C49 ZrSi2: theory against experiment

### Debye temperature
| source | value | notes |
|---|---|---|
| HSE | 603.8 K | calculated |
| GGA-PBEsol | 588 K | calculated |
| GGA-PBE | 566.7 K | calculated |
| PET-OMAD-S (machine-learned potential) | 561.1 K | calculated |
| PET-MAD-S 1.6 (machine-learned potential) | 559.3 K | calculated |
| r²SCAN | 581.3 K | calculated |
| lab | 678 K | - |